Simulation summary

monoclinic C6H2KN3O7 in P21/m, monoclinic | r²SCAN+rVV10 shifted to the HSE06 gap | calculated absorption onset relative to the band gap: 0.02 eV | absorption threshold for vertical transitions at α = 10 μm⁻¹: 2.74 eV | direct contribution to the absorption coefficient at 589 nm: 0.00 per μm | limiting efficiency of a 0.5-micrometre-thick solar cell based on the direct absorption spectrum: 9.3 %
Na3U2PuN6 in C2/m | r²SCAN shifted to the HSE06 gap | calculated absorption onset relative to the band gap: 0.00 eV | absorption threshold for vertical transitions at α = 10 μm⁻¹: 2.08 eV | direct contribution to the absorption coefficient at 589 nm: 14 per μm | limiting efficiency of a 0.5-micrometre-thick solar cell based on the direct absorption spectrum: 21.3 %